The etch step (*Ge)GeH2F → *GeH + GeHF(g) (GeHF leaving) on hydrogen-terminated germanium (111) with one Ge-H bond per top-layer atom (1.25 nm² supercell) was studied in r2SCAN+rVV10 (remark: its k-points omit Γ, so the gap may be too wide), where its computed thin-slab energy gap before the reaction step, taking surface states into account equals 1.49 eV, its computed Eg of the thin slab at the TS, surface states included equals 1.38 eV and its computed thin-slab band gap including surface states after the reaction step and removal of any gaseous product equals 1.49 eV.

The etch step F2(g) → F (on a further Si) + F (on the site's neighbour Si and the site's own Si), with the surface's Si-Si (the named bond) parted (the first reaction of F2 near the Si-Si back bond of (*Si)2(*SiF)SiF; biaxially strained by -2%) on F-terminated Si(100)-(2×1) (one F per dimer atom) (1.14 nm² supercell) was studied in HSE06-D3(BJ)//r2SCAN+rVV10 (remark: its k-points omit Γ, so the gap may be too wide), where its computed thin-slab energy gap before the reaction step, taking surface states into account equals 1.87 eV, its vacuum-referenced highest occupied eigenvalue of the slab prior to the step equals -6.98 eV, its slab conduction band minimum (CBM) including surface states, relative to vacuum, before reaction equals -5.11 eV and its computed band gap of the thin slab with adsorbed products, including surface states equals 1.66 eV.

The etch step ClF3(g) → ClF2 (on 1 O) + F (on 1 Ge) (ClF3 breaking its Cl-F bond) on adsorbate-free rutile GeO2(110) (1.07 nm² supercell) was studied in HSE06-D3(BJ)//r2SCAN+rVV10 (remark: sensitive to the slab's thickness), where its computed thin-slab energy gap before the reaction step, taking surface states into account equals 3.49 eV, its vacuum-referenced highest occupied eigenvalue of the slab prior to the step equals -9.18 eV, its slab conduction band minimum (CBM) including surface states, relative to vacuum, before reaction equals -5.68 eV and its computed band gap of the thin slab with adsorbed products, including surface states equals 3.54 eV.

The etch step (*Ge)(*Si)GeF2 + HF(g) → (*Si)GeF3 + *GeH (HF breaking the Ge-Ge back bond; once the site has reacted with 1 F2) on Si0.5Ge0.5(100)-2×1 with one F saturating the dangling bond of each dimer atom (reactive Ge, pre-reaction bond lengths F 1.72, F 1.78, Si 2.40, Ge 2.43 Å, 2.43 Å bond broken, 1.22 nm² supercell) was studied in HSE06-D3(BJ)//r2SCAN+rVV10 (remark: its k-points omit Γ, so the gap may be too wide; one random arrangement of the alloy), where its computed thin-slab energy gap before the reaction step, taking surface states into account equals 1.91 eV, its vacuum-referenced highest occupied eigenvalue of the slab prior to the step equals -7.39 eV, its slab conduction band minimum (CBM) including surface states, relative to vacuum, before reaction equals -5.48 eV, its computed Eg of the thin slab at the TS, surface states included equals 1.69 eV and its computed band gap of the thin slab with adsorbed products, including surface states equals 2.03 eV.

The reaction O-Ti(OiPr)3* + H2O → O-Ti(OH)(OiPr)2* + iPrOH (co-reactant's ligand exchange; following O-H* + Ti(OiPr)4 → O-Ti(OiPr)3* + iPrOH; the grafted Ti is bonded to two O and one OH of the surface) on hydroxylated m-ZrO2(001) slab carrying 7.5 bridging OH groups per square nanometre (1.07 nm² surface cell) was studied in HSE06-D3(BJ)//r2SCAN+rVV10, where its computed E_LUMO − E_HOMO of the thin slab before the step (surface states counted) equals 5.21 eV, its position of the slab's highest filled level on the vacuum scale prior to the reaction step equals -6.97 eV, its lowest unoccupied orbital energy of the unreacted slab on the vacuum scale equals -1.76 eV, its computed thin-slab Eg at the TS including surface states equals 4.67 eV, its computed thin-slab band gap including surface states after the reaction and removal of any gaseous product equals 5.31 eV and its energy of the slab's highest occupied state with respect to vacuum after reaction and desorption of any gaseous byproduct equals -7.03 eV.

The etch step *AsH2 + *AsH → *As + AsH3(g) (AsH3 forming from AsH2 and a neighbouring AsH; once the site has reacted with 3 HBr) on bare (110)-oriented In0.5Ga0.5As substrate (1.46 nm² supercell) was studied in HSE06-D3(BJ)//r2SCAN+rVV10 (remark: its k-points omit Γ, so the gap may be too wide; the alloy is an ordered stand-in; the product's form varies between like surfaces), where its computed thin-slab band gap including surface states after the reaction step and removal of any gaseous product equals 1.99 eV, its slab HOMO energy vs. vacuum after reaction, with any gas-phase product removed equals -6.42 eV and its lowest unoccupied energy level of the slab relative to vacuum after the reaction step and removal of any gaseous product equals -4.43 eV.

Within HSE06-D3(BJ)//r2SCAN+rVV10, the etch step (*N)2(*NH)SnF + HCl(g) → (*N)2SnClF···*NH2 (HCl adding across the Sn-N back bond (to *NH); Sn in place of the reacting Si atom) on (0001)-oriented β-Si3N4 covered by NH2 and NH species at respective areal densities of 6.0 and 6.0 per nm² (1.50 nm² supercell) is found to have a computed thin-slab energy gap before the reaction step, taking surface states into account of 4.30 eV, a vacuum-referenced highest occupied eigenvalue of the slab prior to the step of -5.15 eV, a slab conduction band minimum (CBM) including surface states, relative to vacuum, before reaction of -0.85 eV, a computed thin-slab band gap including surface states after the reaction step and removal of any gaseous product of 4.10 eV, a slab HOMO energy vs. vacuum after reaction, with any gas-phase product removed of -5.53 eV and a lowest unoccupied energy level of the slab relative to vacuum after the reaction step and removal of any gaseous product of -1.44 eV.

The reaction Zn-O-H* + SiH3(NiPr2) → Zn-O-SiH3* + HNiPr2 (next cycle's ligand exchange; following O-H* + ZnMe2 → O-ZnMe* + CH4 and then O-ZnMe* + H2O → O-Zn(OH)* + CH4; the grafted Zn is bonded to one O and one OH of the surface) on hydroxylated α-cristobalite SiO2(101) (single silanols, 4.9 OH/nm²) (1.63 nm² surface cell) was studied in r2SCAN+rVV10 (remark: the reference surface relaxed to a lower form), where its computed E_LUMO − E_HOMO of the thin slab before the step (surface states counted) equals 5.68 eV and its computed thin-slab band gap including surface states after the reaction and removal of any gaseous product equals 5.68 eV.

The reaction O-H* + ZrCl4 → O-ZrCl3* + HCl (first ligand exchange) on hydroxylated bixbyite In2O3(111) bearing 3.4 bridging OH groups per nm² (1.78 nm² surface cell) was studied in HSE06-D3(BJ)//r2SCAN+rVV10, where its computed E_LUMO − E_HOMO of the thin slab before the step (surface states counted) equals 2.70 eV, its position of the slab's highest filled level on the vacuum scale prior to the reaction step equals -6.47 eV, its lowest unoccupied orbital energy of the unreacted slab on the vacuum scale equals -3.77 eV, its computed thin-slab band gap including surface states after the reaction and removal of any gaseous product equals 2.66 eV, its energy of the slab's highest occupied state with respect to vacuum after reaction and desorption of any gaseous byproduct equals -7.25 eV and its slab LUMO energy relative to vacuum after the reaction step (any gaseous product removed) equals -4.60 eV.

The etch step *NH + HI(g) → I (held as an anion, near the surface but with no covalent bond to it) + *NH-H (HI splitting its H-I bond) on GaN(10-10) with each topmost Ga capped by one NH2 and each topmost N by one H (0.99 nm² supercell) was studied in HSE06-D3(BJ)//r2SCAN+rVV10, where its computed thin-slab energy gap before the reaction step, taking surface states into account equals 3.57 eV, its vacuum-referenced highest occupied eigenvalue of the slab prior to the step equals -5.74 eV and its slab conduction band minimum (CBM) including surface states, relative to vacuum, before reaction equals -2.17 eV.

The etch step *Al + *NH + HF(g) + NH3(g) → *Al-F + *NH-H + NH3(g) (HF splitting its H-F bond over Al and NH, with NH3 as the proton's relay) on AlN(10-10), with one OH on each top Al and one H on each top N (0.93 nm² cell) was studied in HSE06-D3(BJ)//r2SCAN+rVV10 (remark: the surface is metastable, as it has a lower form), where its computed thin-slab energy gap before the reaction step, taking surface states into account equals 5.85 eV, its vacuum-referenced highest occupied eigenvalue of the slab prior to the step equals -7.55 eV and its slab conduction band minimum (CBM) including surface states, relative to vacuum, before reaction equals -1.69 eV.

A neutral Ga atom on Si's site in H-terminated Si(110) (1.25 nm² surface cell) was studied in HSE06-D3(BJ)//r2SCAN+rVV10 (remark: its electronic state is in doubt; its k-points omit Γ, so the gap may be too wide), where its computed gap of the thin slab with its surface states, with Ga in the sixth atomic layer equals 0.12 eV, its highest occupied level of the slab (with Ga in the sixth atomic layer, relative to vacuum) equals -5.11 eV and its lowest unoccupied level of the slab (with Ga in the sixth atomic layer, relative to vacuum) equals -5.00 eV.

The etch step CH3F(g) → CH3 (on 1 O) + F (on 1 Al) (CH3F breaking its C-F bond) on bare α-Al2O3(1-102) slab (1.22 nm² supercell) was studied in r2SCAN+rVV10, where its computed thin-slab energy gap before the reaction step, taking surface states into account equals 4.76 eV, its computed Eg of the thin slab at the TS, surface states included equals 2.90 eV and its computed band gap of the thin slab with adsorbed products, including surface states equals 4.66 eV.

The etch step (*N)(*O)2Si(NH2) + HF(g) → (*N)(*O)SiF(NH2) + *OH (HF breaking the Si-O back bond, with a neighbouring group of the surface as the proton's relay) on amorphous Si2N2O surface bearing 1.7 NH2 groups, 3.4 OH groups and 3.4 NH groups per square nanometer (fourfold-coordinated Si, initially 1.63/1.64 Å from its O neighbors and 1.71/1.72 Å from its N neighbors, 1.63 Å bond dissociates, 1.18 nm² simulation cell) was studied in r2SCAN+rVV10 (remark: one patch of a glass that a learned potential made; one site of one small amorphous model; the surface is metastable, as it has a lower form), where its computed thin-slab energy gap before the reaction step, taking surface states into account equals 4.44 eV.

The etch step (*C)3Si• + CH3F(g) → (*C)3SiF + CH3(g) (the dangling bond taking F from CH3F) on 4H-SiC(0001), with one H on each top Si atom (0.98 nm² cell) was studied in r2SCAN+rVV10 (remark: on the hexagonally stacked one of this polytype's two terraces), where its computed thin-slab energy gap before the reaction step, taking surface states into account equals 1.74 eV, its computed Eg of the thin slab at the TS, surface states included equals 0.73 eV and its computed thin-slab band gap including surface states after the reaction step and removal of any gaseous product equals 2.82 eV.

Within HSE06-D3(BJ)//r2SCAN+rVV10, the reaction O-ZnCl* + H2O → O-Zn(OH)* + HCl (co-reactant's ligand exchange; following O-H* + ZnCl2 → O-ZnCl* + HCl; the grafted Zn is bonded to one O and one OH of the surface) on OH-terminated amorphous InGaZnO4 (6.9 OH nm⁻²) (1.16 nm² surface cell) (remark: one patch of a glass that a learned potential made) is found to have a computed E_LUMO − E_HOMO of the thin slab before the step (surface states counted) of 2.95 eV, a position of the slab's highest filled level on the vacuum scale prior to the reaction step of -7.12 eV, a lowest unoccupied orbital energy of the unreacted slab on the vacuum scale of -4.18 eV, a computed thin-slab band gap including surface states after the reaction and removal of any gaseous product of 2.97 eV, an energy of the slab's highest occupied state with respect to vacuum after reaction and desorption of any gaseous byproduct of -6.68 eV and a slab LUMO energy relative to vacuum after the reaction step (any gaseous product removed) of -3.71 eV.

Within HSE06-D3(BJ)//r2SCAN+rVV10, the etch step *Zn + *OH + HF(g) + H2O(g) → *Zn-F + H2O(g) + H2O(g) (HF turning OH into H2O, with H2O as the proton's relay) on hydroxylated wurtzite ZnO(0001) (5.6 nm⁻² bridging OH) (1.08 nm² supercell) (remark: other bonds change too; the polar slab has an unscreened field; the saddle covers only a later part of the step) is found to have a computed Eg of the thin slab at the TS, surface states included of 2.90 eV.

The etch step (*As)(*Br)GaBr2 → the surface without it + GaBr3(g) (GaBr3 leaving; once the site has reacted with 3 Br2) on bare GaAs(110) (1.35 nm² cell) was studied in HSE06-D3(BJ)//r2SCAN+rVV10 (remark: its k-points omit Γ, so the gap may be too wide), where its computed thin-slab energy gap before the reaction step, taking surface states into account equals 1.95 eV, its vacuum-referenced highest occupied eigenvalue of the slab prior to the step equals -6.42 eV, its slab conduction band minimum (CBM) including surface states, relative to vacuum, before reaction equals -4.48 eV, its computed thin-slab band gap including surface states after the reaction step and removal of any gaseous product equals 1.94 eV, its slab HOMO energy vs. vacuum after reaction, with any gas-phase product removed equals -5.92 eV and its lowest unoccupied energy level of the slab relative to vacuum after the reaction step and removal of any gaseous product equals -3.98 eV.

The etch step (*C)3CH + HF(g) → (*C)3CF + H2(g) (HF replacing H) on H-terminated diamond(111) with a single H on every uppermost C atom (0.88 nm² supercell) was studied in HSE06-D3(BJ)//r2SCAN+rVV10 (remark: its k-points omit Γ, so the gap may be too wide), where its computed thin-slab energy gap before the reaction step, taking surface states into account equals 3.73 eV, its vacuum-referenced highest occupied eigenvalue of the slab prior to the step equals -4.41 eV, its slab conduction band minimum (CBM) including surface states, relative to vacuum, before reaction equals -0.68 eV, its computed Eg of the thin slab at the TS, surface states included equals 2.15 eV, its computed thin-slab band gap including surface states after the reaction step and removal of any gaseous product equals 3.82 eV and its slab HOMO energy vs. vacuum after reaction, with any gas-phase product removed equals -4.75 eV.